Computed values

SevenNet-0 (machine-learned potential) run on Mo3TiCN3 (space group P3m1), ε_biax = -2.25% in the (11-20) plane finished: V/N = 10 A^3/atom
GFN1-xTB (tight binding) run on SnGe3 (space group P-3m1), +4.5% biaxial strain in the (0001) plane finished: energy relative to the unstrained structure = 33.21 meV/atom, average in-plane stress (tensile positive) = 4.304 GPa
DFT-PBEsol run on YSc2Al3N6 (space group Amm2) finished: electron effective mass m* = 0.37 m_e
PET-OMAD-S (machine-learned potential) run on NbZr2TiSi4 (space group Pmmm) finished: lowest optical-branch frequency at the BZ center (negative for an imaginary mode) = -60.23 cm⁻¹